Within HSE06, Cd4MgS3Te2 in Cm is found to have an E_f of -0.76 eV atom⁻¹.